Simulation summary

Calculations on Al on Hf's site next to W on Hf's site in HfZrO4 (Pc) (polar orthorhombic phase, Hf and Zr in alternate (001) planes, charge 0, spin 1/2, about C1 symmetry, nucleus: Zr with 7 O at 2.01 to 2.35 Å, 3.46 Å from the atom with the most spin) with HSE06 (remark: not checked against measurements) yield a quadrupole interaction constant eQV_zz/h for zirconium-91 of -28.2 MHz and a quadrupolar asymmetry parameter η_Q of 0.88.
With r2SCAN on HSE06 geometries, we obtain for osmium at the zirconium position in monoclinic O2Zr (charge -3, spin 1/2, about C1 symmetry, nucleus: Zr with 7 O at 2.06 to 2.22 Å, 3.55 Å from the atom with the most spin) (remark: not checked against measurements; this charge is never the stable one) a quadrupole interaction constant eQV_zz/h for zirconium-91 of -17.8 MHz.
With r2SCAN on HSE06 geometries, we obtain for lithium at the gallium position paired with zirconium at the gallium position in beta-Ga2O3 (C2/m) (charge +1, spin 1, on the Ga site with 4 O at a mean 1.84 Å and the Ga site with 6 O at a mean 2.00 Å, about C1 symmetry, nucleus: Zr with 6 O at 2.03 to 2.17 Å, part of the defect, 4.85 Å from the atom with the most spin) (remark: the sign means little, as η is near 1) a quadrupole interaction constant eQV_zz/h for zirconium-91 of -35.8 MHz.
Calculations on niobium at the hafnium position paired with zirconium at the hafnium position in monoclinic HfO2 (charge 0, spin 1/2, about C1 symmetry, nucleus: Zr with 7 O at 2.04 to 2.27 Å, part of the defect, 3.92 Å from the atom with the most spin) with DD-PBE0 on HSE06 geometries (remark: not checked against measurements) yield a quadrupole interaction constant eQV_zz/h for zirconium-91 of -22.9 MHz.
With r2SCAN on HSE06 geometries, we obtain for zirconium at the lanthanum position in A-type La2O3 (charge 0, spin 1/2, about Cs symmetry, nucleus: Zr with 5 O at 2.06 to 2.17 Å, part of the defect and with the most spin) (remark: not checked against measurements; this charge is never the stable one) a quadrupole interaction constant eQV_zz/h for zirconium-91 of -67.3 MHz.
With DD-PBE0 on HSE06 geometries, we obtain for fluorine at the oxygen position in zircon-type O4SiZr (charge 0, spin 1/2, about Cs symmetry, nucleus: Zr with 8 O at 2.12 to 2.31 Å, 3.63 Å from the atom with the most spin) (remark: not checked against measurements; this charge is never the stable one) a quadrupole interaction constant eQV_zz/h for zirconium-91 of -22.9 MHz.
With HSE06, we obtain for zirconium at the gallium position in zinc-blende AsGa (charge 0, spin 1/2, about D2 symmetry, nucleus: Zr with 4 As at 2.61 Å, part of the defect and with the most spin) (remark: not checked against measurements) a quadrupole interaction constant eQV_zz/h for zirconium-91 of -29.3 MHz and a quadrupolar asymmetry parameter η_Q of 0.24.
With PBEsol on HSE06 geometries, we obtain for Ge on Al's site next to Zr on Al's site in wurtzite AlN (P63mc) (charge +1, spin 1/2, about Cs symmetry, nucleus: Zr with 5 N at 2.04 to 2.71 Å, part of the defect and with the most spin) (remark: not checked against measurements; this charge is never the stable one) a quadrupole interaction constant eQV_zz/h for zirconium-91 of -28.4 MHz.
With DD-PBE0 on HSE06 geometries, we obtain for zirconium at the aluminum position paired with a hydrogen interstitial in alpha-Al2O3 (R-3c) (charge -1, spin 1/2, about C1 symmetry, nucleus: Zr with 1 H at 1.77 Å and 6 O at 2.07 to 2.22 Å, part of the defect and with the most spin) (remark: not checked against measurements) a quadrupole interaction constant eQV_zz/h for zirconium-91 of -48.0 MHz.
Calculations on F on O's site next to Zr on Si's site in α-quartz SiO2 (P3221) (charge 0, spin 1/2, about C1 symmetry, nucleus: Zr with 3 O at 1.92 to 1.95 Å and 1 F at 2.24 Å, part of the defect and with the most spin) with PBEsol on HSE06 geometries (remark: not checked against measurements; this charge is never the stable one; the sign means little, as η is near 1) yield a quadrupole interaction constant eQV_zz/h for zirconium-91 of -38.7 MHz.